| Formula | Symmetry | Theory | Result | measured |
|---|---|---|---|---|
| AgTeSe2 | I4/mmm | PET-OMAD-S (machine-learned potential) | shear modulus (VRH average) 19.82 GPa; E_Hill 53.95 GPa; ω_max(Γ) of the simulation cell 155.9 cm-1; Hill-averaged Poisson ratio 0.361; speed of sound (longitudinal, polycrystalline) 3.558 km/s; polycrystalline transverse sound velocity 1.661 km/s | - |
| Sr2Pd3Pt | R-3m | PET-OMat-S (machine-learned potential) | shear modulus (VRH average) 34.75 GPa; E_Hill 91.97 GPa; ω_max(Γ) of the simulation cell 196.9 cm-1; E_mix (ref. SrPt2 and SrPd2, both Fd-3m) -3.369 meV atom⁻¹; Hill-averaged Poisson ratio 0.323; speed of sound (longitudinal, polycrystalline) 3.799 km/s | - |
| Hf2Zr2C3N | R-3m | PET-OMat-S (machine-learned potential) | shear modulus (VRH average) 166.2 GPa; E_Hill 401.9 GPa; elastic stiffness coefficient c11 450.9 GPa; elastic stiffness coefficient c12 119.2 GPa; elastic stiffness coefficient c13 123.7 GPa; elastic stiffness coefficient c33 439.1 GPa | - |
| Ge2SnSiO8 | Pm | MACE-MPA-0+D3(BJ) (machine-learned potential) | shear modulus (VRH average) 131.0 GPa; E_Hill 328.8 GPa; ω_max(Γ) of the simulation cell 841.5 cm-1; E_mix (ref. GeSiO4 and GeSnO4, both Pmn21) 33.53 meV atom⁻¹ | - |
| CoNiSi4 | P4/mmm | PET-OMat-S (machine-learned potential) | shear modulus (VRH average) 49.83 GPa; E_Hill 134.7 GPa; E_mix (ref. NiSi2 and CoSi2, both Fm-3m) -33.46 meV atom⁻¹ | - |
| Pt3Pd2 | R-3m | EAM (force field) | shear modulus (VRH average) 63.88 GPa; E_Hill 177.6 GPa; elastic stiffness coefficient c11 378.2 GPa; elastic stiffness coefficient c12 232.7 GPa; elastic stiffness coefficient c13 212.7 GPa; elastic stiffness coefficient c33 356.7 GPa | - |
| InAlSb2 | P-4m2 | DFT-LDA | shear modulus (VRH average) 26.99 GPa; E_Hill 68.97 GPa; elastic stiffness coefficient c11 93.10 GPa; elastic stiffness coefficient c12 23.50 GPa; elastic stiffness coefficient c13 39.10 GPa; elastic stiffness coefficient c33 75.23 GPa | - |
| zinc-blende GaP | F-43m | PET-OMAD-S (machine-learned potential) | shear modulus (VRH average) 44.90 GPa; E_Hill 113.1 GPa; elastic stiffness coefficient c11 118.7 GPa; elastic stiffness coefficient c12 58.06 GPa; elastic stiffness coefficient c44 58.39 GPa; Hill-averaged Poisson ratio 0.259 | shear modulus 58 GPa (zincblende, isotropic polycrystal average), Young's modulus 140 GPa, C11 140.5 GPa (zinc blende, 300 K), C12 62.53 GPa (single crystal, 300 K), C44 70.3 GPa (298 K), Poisson's ratio 0.307 (zincblende) |
| Mg4AsBr3Cl2 | P-62m | PET-OMAD-S+D3(BJ) (machine-learned potential) | shear modulus (VRH average) 9.99 GPa; E_Hill 27.40 GPa; elastic stiffness coefficient c11 47.44 GPa; elastic stiffness coefficient c12 43.06 GPa; elastic stiffness coefficient c13 11.95 GPa; elastic stiffness coefficient c33 90.95 GPa | - |
| In3As2P | Cmc21 | DFT (PBEsol) | shear modulus (VRH average) 27.14 GPa; E_Hill 70.45 GPa; Hill-averaged Poisson ratio 0.298; empirical-model Hv 4.098 GPa; speed of sound (longitudinal, polycrystalline) 4.201 km/s; polycrystalline transverse sound velocity 2.254 km/s | - |
| Al3InPAs3 | Amm2 | SevenNet-l3i5 (machine-learned potential) | shear modulus (VRH average) 31.87 GPa; E_Hill 82.04 GPa; E_mix (ref. In4PAs3 and Al4PAs3, both Amm2) 8.991 meV atom⁻¹; Hill-averaged Poisson ratio 0.287; empirical-model Hv 4.812 GPa; speed of sound (longitudinal, polycrystalline) 5.260 km/s | - |
| NiPd3GeSi3 | Pm | PET-OMat-S (machine-learned potential) | shear modulus (VRH average) 48.75 GPa; E_Hill 131.0 GPa; ω_max(Γ) of the simulation cell 369.6 cm-1; E_mix (ref. Ni4GeSi3 and Pd4GeSi3, both Pm) 22.28 meV atom⁻¹ | - |